Calculated properties

The etch step (*Si)3Si• + CF4(g) → (*Si)3SiF + CF3(g) (the dangling bond taking F from CF4) on H-terminated Si(111) (one H per surface Si atom) (1.15 nm² surface cell) was studied in rev-vdW-DF2//r²SCAN+rVV10 (remark: not checked against measurements), where its adsorption energy of the pre-reaction complex (negative if exothermic) equals -0.13 eV, its net energy change from isolated reactants to isolated products equals -0.25 eV, its relative energy of the adsorbed product state (separated reactants = 0) equals -0.42 eV and its energy required to desorb the volatile reaction product equals 0.17 eV.
an unsupported 5-cation-layer ZrO2 (111) slab cleaved from the monoclinic P21/c phase (3 NH3 adsorbed on each surface per 49 Å² cell) was studied in r²SCAN+rVV10 (remark: the same calculation in HSE06 missed its lab check; sensitive to the arrangement of H; the k-mesh can miss a band edge), where its ionization energy from the bulk VBM averaged over both surfaces equals 4.53 eV.
the gas-phase reaction SiHMe3 + H2O → SiHMe2(OH) + CH4 was studied in transition-state theory on ωB97M-V//PBE0-D3(BJ) (remark: not checked against measurements; the barrier from the reactants' complex may be much higher), where its log10 k_eff (s⁻¹) per molecule at 100 Pa co-reactant pressure and 200 °C equals -18.3, its log10 k_eff (s⁻¹) per molecule at 100 Pa co-reactant pressure and 300 °C equals -14.6 and its log10 k_eff (s⁻¹) per molecule at 100 Pa co-reactant pressure and 400 °C equals -12.0.
monoclinic HfO2 (P21/c) alloyed with Y and Nb at 6.25% and 6.25% of the metal sites, respectively (no applied stress, one SQS realization with cell contents Hf28Y2Nb2O64) was studied in r²SCAN+rVV10, where its mean static dielectric constant at fixed strain equals 18.3, its lowest principal low-frequency permittivity at constant strain, electronic plus ionic equals 14.8, its middle principal static relative permittivity at fixed strain equals 19.3 and its largest principal static relative permittivity ε^S equals 20.9.